{"formula": "CrO2", "sg": "I4/m, no. 87", "case": "element: Li", "xc": "r²SCAN+U", "mean binding energy of Li in the voids [eV per atom]": 3.97, "mean voltage on filling with Li [V]": 3.97, "swelling on filling with Li [%]": -0.9, "Li atoms taken up per formula unit": 0.25, "energy above rivals once filled with Li [meV per atom]": 55}
{"formula": "FeRh2O6", "sg": "P42/mnm, no. 136", "case": "element: Li", "xc": "r²SCAN+U", "mean binding energy of Li in the voids [eV per atom]": 2.98, "mean voltage on filling with Li [V]": 2.98, "swelling on filling with Li [%]": 11.1, "Li atoms taken up per formula unit": 2, "energy above rivals once filled with Li [meV per atom]": 85}
{"formula": "LiV2O4", "sg": "Fd-3m, no. 227", "case": "element: Li", "xc": "r²SCAN+U", "mean binding energy of Li in the voids [eV per atom]": 2.41, "mean voltage on filling with Li [V]": 2.41, "swelling on filling with Li [%]": 2.2, "energy above rivals once filled with Li [meV per atom]": -41, "largest strain on filling it with Li [%]": 1.9}
{"formula": "CrTiO4", "sg": "Pmn21, no. 31", "case": "element: Li", "xc": "r²SCAN+U", "mean binding energy of Li in the voids [eV per atom]": 3.91, "mean voltage on filling with Li [V]": 3.91, "swelling on filling with Li [%]": 4.1, "Li atoms taken up per formula unit": 0.5, "energy above rivals once filled with Li [meV per atom]": 50}
{"formula": "CoMnF8", "sg": "Imm2", "case": "element: Li", "xc": "r²SCAN+U", "mean binding energy of Li in the voids [eV per atom]": 6.87, "mean voltage on filling with Li [V]": 6.87, "swelling on filling with Li [%]": 10.9, "Li atoms taken up per formula unit": 1, "energy above rivals once filled with Li [meV per atom]": 35}
{"formula": "CuV2O6", "sg": "P-1, no. 2", "case": "element: Li", "xc": "r²SCAN+U", "mean binding energy of Li in the voids [eV per atom]": 3.09, "mean voltage on filling with Li [V]": 3.09, "swelling on filling with Li [%]": 6.3, "Li atoms taken up per formula unit": 1, "energy above rivals once filled with Li [meV per atom]": 29}
{"formula": "Li4Mn3O8", "sg": "F222, no. 22", "case": "element: Li", "xc": "r²SCAN+U", "mean binding energy of Li in the voids [eV per atom]": 3.77, "mean voltage on filling with Li [V]": 3.77, "swelling on filling with Li [%]": 4.1, "energy above rivals once filled with Li [meV per atom]": 27}
{"formula": "Al3CrV2O12", "sg": "C2/m, no. 12", "case": "element: Li", "xc": "r2SCAN meta-GGA", "mean binding energy of Li in the voids [eV per atom]": 3.13, "mean voltage on filling with Li [V]": 3.13, "swelling on filling with Li [%]": 0.6, "Li atoms taken up per formula unit": 1, "energy above rivals once filled with Li [meV per atom]": 74}
{"formula": "FeAsO4", "sg": "Cmcm, no. 63", "case": "element: Li", "xc": "r²SCAN+U", "mean binding energy of Li in the voids [eV per atom]": 3.25, "mean voltage on filling with Li [V]": 3.25, "swelling on filling with Li [%]": 9.3, "Li atoms taken up per formula unit": 1, "energy above rivals once filled with Li [meV per atom]": 40}
{"formula": "CdNiTeO6", "sg": "P-31c, no. 163", "case": "element: Li", "xc": "r²SCAN+U", "mean binding energy of Li in the voids [eV per atom]": 3.77, "mean voltage on filling with Li [V]": 3.77, "swelling on filling with Li [%]": 8.5, "Li atoms taken up per formula unit": 1, "energy above rivals once filled with Li [meV per atom]": 28}
{"formula": "CuMn2O5", "sg": "P-1, no. 2", "case": "element: Li", "xc": "r²SCAN+U", "mean binding energy of Li in the voids [eV per atom]": 3.46, "mean voltage on filling with Li [V]": 3.46, "swelling on filling with Li [%]": 6.5, "energy above rivals once filled with Li [meV per atom]": 22}
{"formula": "Cr3O8", "sg": "Pnnm, no. 58", "case": "element: Li", "xc": "r²SCAN+U", "mean binding energy of Li in the voids [eV per atom]": 4.90, "mean voltage on filling with Li [V]": 4.90, "swelling on filling with Li [%]": -8.7, "Li atoms taken up per formula unit": 1, "energy above rivals once filled with Li [meV per atom]": -13}